Compound & Symmetry & System & Theory & Result \\
\hline
La$_4$O$_4$SeS$_2$ & Amm2, no. 38 & at T = 600 K & r2SCAN meta-GGA & median group velocity of heat-carrying phonons along the direction of lowest thermal conductivity 1.9 km s⁻¹; median relaxation time of heat-carrying phonons along the lowest-κ direction 12 ps \\
L-antimony(III) oxyfluoride & - & at T = 300 K & r²SCAN+rVV10 & v$_{median}$ of heat carriers along the axis of largest κ 2.3 km s⁻¹; median lifetime of heat-carrying phonons along the direction of highest thermal conductivity 2.1 ps \\